Computed values

compound & space group & case & theory & exfoliation energy per unit area from dispersion-uncorrected HSE06 [meV/Å²] \\
\hline
AgP15 & P-1 & scheme: MBD-FI, parts: layers & HSE06 without dispersion (on r²SCAN+rVV10's structures) & 1.5 \\
gamma-InSe & R3m & scheme: MBD-FI, parts: layers & HSE06 without dispersion (on r²SCAN+rVV10's structures) & -1.2 \\
LiBiO$_{2}$ & Ibam, no. 72 & scheme: MBD-FI, parts: layers & HSE06 without dispersion (on r²SCAN+rVV10's structures) & 3.2 \\
ZnMoTeO6 & P21212 & scheme: MBD-FI, parts: layers & HSE06 without dispersion (on r²SCAN+rVV10's structures) & 1.4 \\
AgBiO$_{2}$ & P2$_{1}$/m, no. 11 & scheme: MBD-FI, parts: layers & HSE06 without dispersion (on r²SCAN+D4's structures) & 6.9 \\
InSbSe & Pm, no. 6 & scheme: MBD-FI, parts: layers & HSE06 without dispersion (on r²SCAN+rVV10's structures) & 0.9 \\
MnGe2I6 & P-31m & scheme: MBD-FI, parts: layers & HSE06 without dispersion (on r²SCAN+U+rVV10's structures) & -1.1 \\
I-Cu2MoS4 & I-42m & scheme: MBD-FI, parts: layers & HSE06 without dispersion (on r²SCAN+D4's structures) & -1.3 \\